- dissociation of adsorbed Rh(cod)(Cp) into adsorbed Rh(cyclo[CCHCHCHCH])(cod) and adsorbed H on Rh(100), cod: 1,5-cyclooctadiene: r2SCAN+rVV10//rev-vdW-DF2 (remark: the same calculation in rev-vdW-DF2 missed its lab check) activation energy from the adsorbed reactant 0.71 eV, Ea,app (from the gas-phase reactant) -1.69 eV
- the reaction NH3* → NH2* + H* on Ru(10-15) precovered with 1.8 acac per nm², 1.69 nm² cell, acac: acetylacetonate: rev-vdW-DF2 (remark: this method missed its lab check on clean surfaces' barriers) activation energy from the adsorbed reactant 1.16 eV, ETS − E(separately adsorbed products) 1.47 eV
- surface reaction Ir(CO)₃_ads → Ir(CO)₂_ads + CO_ads over Ir(100): rev-vdW-DF2 (remark: this method missed its lab check) activation energy from the adsorbed reactant 0.15 eV
- *Mo(PF₃)₆ → *Mo(PF₃)₅ + *PF₃ on Mo(110) (PF₃ precoverage 1.7 nm⁻²), 1.75 nm² of surface per periodic cell: rev-vdW-DF2 (remark: this method missed its lab check on clean surfaces' barriers; a lower path, on which other bonds change too, may exist; only an estimate, as no saddle converged) activation energy from the adsorbed reactant 1.31 eV, Ea,app (from the gas-phase reactant) 0.70 eV